Calculated properties

La$_2$Ir, (10$\bar{1}$0)-oriented film, about 11 Å thick / DFT (LDA) / E$_{vac}$ − E$_F$ 2.80 eV
ScAlGe (100) [Cmcm], 5.9 Å film / DFT-PBEsol / E$_{vac}$ − E$_F$ 3.95 eV